DFT results

[PET-OMAD-S (machine-learned potential)] monoclinic Rh₄IrPtCu₆ (space group Cm, no. 8): E_f = 0.06 eV per atom
[MS1] monoclinic BiSb₃O₈ (space group C2, no. 5): V/N = 13.2 Å³/atom
[LDA (VWN)] rhombohedral Ni₅Pb (space group R32, no. 155): net spin moment = 0.00 μ_B/atom
[WC] cubic CsPbCl₃: theoretical band gap = 1.84 eV
[PET-OMat-S (machine-learned potential)] Sn2Si2Ge (space group R3m): E_f = 0.13 eV per atom
[rVV10] triclinic C₄F₁₂P₂ (space group P1̄, no. 2) (remark: doubtful): harmonic mean of the directional hole effective masses = 3.089 m_0
[PBEsol] LaAgZn2 (space group R-3m): second-order elastic constant C13 = 55.22 GPa, second-order elastic constant C33 = 63.18 GPa, second-order elastic constant C44 = 23.19 GPa, direction-averaged Drude plasma frequency = 4.553 eV, basal-plane Drude plasma energy ħω_p = 5.042 eV, unscreened plasma frequency along c = 3.367 eV
[GFN1-xTB (tight binding)] monoclinic GeSi₇ (space group Cm, no. 8), -2.4% equibiaxial strain in (001) (remark: without LO-TO splitting): maximum zone-center phonon frequency (no LO-TO splitting) = 470 cm⁻¹
[HSE06] trigonal MoPt₂Au₂ (space group P3̄m1, no. 164), +2% strain applied along the [11̄00] axis: V/N = 16.1 Å³/atom
[LDA] FrRbNa2OBr2 (space group I4mm): V/N = 27.3 Å³/atom
[evGW0@PBEsol] tetragonal Ba₄BiTe₂Br (space group I4/mmm, no. 139): theoretical band gap = 1.28 eV
[r2SCAN] orthorhombic YBO₃ (space group Pnma, no. 62) (remark: without LO-TO splitting): maximum zone-center phonon frequency (no LO-TO splitting) = 1770 cm⁻¹
[SevenNet-0 (machine-learned potential)] monoclinic Zr₂AlN (space group C2/m, no. 12): V/N = 16.7 Å³/atom
[OFR2] Ga2AlPBi2 (space group I-4m2): theoretical band gap = 0.00 eV
[r2SCAN+D4] rhombohedral In₃GaAsSb₃ (space group R3m, no. 160): theoretical band gap = 0.00 eV
[PBEsol] tetragonal Cu₂CdTiS₄ (space group I4̄2m, no. 121), uniaxial strain ∥ [100]: -1.5%, transverse dimensions constant (remark: doubtful): relative permittivity εr (electronic contribution, averaged over directions) = 11.25, long-wavelength refractive index n∞ averaged over polarisation directions = 3.354